First-principles data

* fragmentation of an isolated CoCl2(NH2) molecule into CoCl2⁻ and NH2 upon electron attachment: PBE0-D3(BJ)//ωB97X-D3(BJ) (remark: not checked against measurements) thermochemical onset at 0 K -0.93 eV
* the gas-phase ion-pair formation e⁻ + PH(OMe) → PH⁻ + OCH3⁺ (rearranged) + e⁻: CCSD(T)//ωB97X-D3(BJ) (remark: not checked against measurements) thermochemical onset at 0 K 9.49 eV